Computed values

r2SCAN+rVV10 shifted to the HSE06 gap run on AsNa3Sb2Sr2Yb (Amm2) finished: theoretical absorption threshold measured from the band-gap energy = 0.00 eV, optical absorption edge at 10 μm⁻¹ (direct transitions only) = 2.25 eV, linear absorption coefficient (direct transitions, 589 nm) = 7.6 per μm, theoretical maximum power conversion efficiency of a 0.5 μm thick solar cell from direct absorption = 31.4 %
r2SCAN+rVV10 shifted to the HSE06 gap run on AsCsNaRb (P-3m1) finished: theoretical absorption threshold measured from the band-gap energy = 0.27 eV, optical absorption edge at 10 μm⁻¹ (direct transitions only) = 1.88 eV, linear absorption coefficient (direct transitions, 589 nm) = 30 per μm, theoretical maximum power conversion efficiency of a 0.5 μm thick solar cell from direct absorption = 22.4 %
r2SCAN+rVV10 shifted to the HSE06 gap run on Rb2Se2SiTe (C2/m) finished: theoretical absorption threshold measured from the band-gap energy = 0.64 eV, optical absorption edge at 10 μm⁻¹ (direct transitions only) = 3.79 eV, linear absorption coefficient (direct transitions, 589 nm) = 0.00 per μm, theoretical maximum power conversion efficiency of a 0.5 μm thick solar cell from direct absorption = 3.9 %
r2SCAN+U shifted to the HSE06 gap run on HMn3O6 (Cm) finished: theoretical absorption threshold measured from the band-gap energy = 0.23 eV, optical absorption edge at 10 μm⁻¹ (direct transitions only) = 2.60 eV, linear absorption coefficient (direct transitions, 589 nm) = 0.00 per μm, theoretical maximum power conversion efficiency of a 0.5 μm thick solar cell from direct absorption = 12.5 %